Calculated properties

r2SCAN gives an orthorhombic TaWO4(100) slab (Pmn21, no. 31) (5.5 Å thick film) an ionization energy of 4.3 eV.
SCAN gives a S atom occupying a P lattice site (next to 6 Hf and 3 Os) in trigonal HfOsP (P31m, no. 157) (site fraction 1/9) (remark: doubtful: it includes the strain energy of another functional's geometry) a substitution energy of 1.2 eV.
optB88-vdW gives a Ta atom occupying a Ti lattice site (site 3 of 3) in layered Li2Ti3O7 (site fraction 1/12) (remark: doubtful: it includes the strain energy of another functional's geometry) a substitution energy of 1.5 eV.
r2SCAN predicts that the (100) surface of AgBiSTe (P4/nmm) (7.0 Å film) has a mean distance to the nearest neighbour of 2.729 Å, a distance between the film's outermost nuclei of 5.223 Å and a shortest distance between two atoms of 2.557 Å.
r2SCAN+rVV10 gives monoclinic Sn2Ge2SeTe3 (Pm, no. 6) a hole mass (harmonic mean over directions) of 0.357 m_e.
HSE06 gives a neutral Te vacancy (next to 1 Mo and 2 Ti) in orthorhombic Ti2WMoTe8 (Pmm2, no. 25) (24-atom supercell, elemental reference states) (remark: doubtful: it includes the strain energy of another functional's geometry) a formation energy of 1.4 eV.
TPSS predicts that HfMoN (P3m1) has a density of states within about 0.4 eV of the Fermi level of 0.357 states/eV per atom.
HSE06 predicts that a tetragonal V2RhPd2(110) slab (I4/mmm, no. 139) (5.7 Å thick film) has a work function of 4.5 eV.
r2SCAN gives a neutral Ni vacancy (next to 1 Hf, 12 Ni and 1 P) in monoclinic HfNi11P (C2/m, no. 12) (26-atom supercell, elemental reference states) a formation energy of 1.2 eV.
LDA predicts that an orthorhombic Ca2AlSi(010) slab (Amm2, no. 38) (6.6 Å thick film) has a work function of 3.3 eV.
PBEsol gives a trigonal HgBi2(11-20) slab (P-3m1, no. 164) (9.0 Å thick film) (remark: doubtful) a density of states within about 0.2 eV of the Fermi level of 0.130 states/eV per atom.
PET-OMat-S (machine-learned potential) gives a body-centered cubic V(0001) slab (10.6 Å thick film) a surface energy of 2.7 J/m2. In the lab, V (bcc, Im-3m) shows a mean surface energy of 2.5 J/m².
N12-SX gives the (001) surface plane of low cristobalite (SiO2) (8.8 Å thick film) an electron affinity of 3.7 eV. In the lab, SiO2 (phase not stated) shows an electron affinity of 0.9 eV.
r2SCAN gives tetragonal TiCo2Al2 (I4mm, no. 107) a lattice constant a of 2.805 Å, a lattice constant c of 15.95 Å, a density of 5.814 g/cm³, a mean distance to the nearest neighbour of 2.469 Å and a shortest distance between two atoms of 2.448 Å.
HSE06 predicts that La2Cu3AuAs4 (C222) has a density of states within about 0.4 eV of the Fermi level of 0.141 states/eV per atom.
PBEsol predicts that a neutral Sn vacancy (5-fold site) in triclinic Sr3Pd4Sn7 (P-1, no. 2) (28-atom supercell, elemental reference states) has a formation energy of 1.7 eV.
r2SCAN predicts that the (100) surface of BaAg2Ge2 (I4/mmm) (4.6 Å film) has a surface energy of 0.8 J/m2.
PBEsol predicts that a (110) thin film of Ti3WIr2 (approx. thickness: 9 Å, orientation: {110} (parent cubic basis), substitution: Co for outermost Ir) has a density of states within about 0.2 eV of the Fermi level of 1.027 states/eV per atom.
evGW@r2SCAN predicts that a neutral native Cs interstitial in trigonal CsScHgF6 (P312, no. 149) (supercell size: 27 atoms) has a computed gap between filled and empty levels of 3.836 eV.
HSE06 gives a tetragonal Y2AuAg3(110) slab (P4mm, no. 99) (10.4 Å thick film) (remark: doubtful: it includes the strain energy of another functional's geometry) a surface energy of 1.0 J/m2.
PET-MAD-S 1.6 (machine-learned potential) gives a tetragonal PdZn3(100) slab (I4/mmm, no. 139) (7.5 Å thick film) a surface energy of 1.3 J/m2.
r2SCAN predicts that a neutral native Ga interstitial in orthorhombic La5Pd2Ga (Fmmm, no. 69) (supercell size: 32 atoms) has a largest shift of a host atom of 1.964 Å.
HSE06 gives monoclinic Tl2RuCl2Br4 (C2/m, no. 12) a largest spin moment on one atom of 1.517 μB.
r2SCAN gives a Pd atom occupying a Pt lattice site in monoclinic PtAg2Cu3 (Cm, no. 8) (site fraction 1/9) a substitution energy of 0.1 eV.